First-principles data

Sr3Ag11 (C2/m, #12), K atom occupying a Sr lattice site (16-fold site), sublattice concentration 1/6
functional: PBEsol
unit-cell parameter a: 14.32 Å
unit cell dimension b: 9.829 Å
cell length c: 4.602 Å
avg. dopant–NN distance (16 neighbors): 3.399 Å
relative change in mean atomic volume: 0.145 %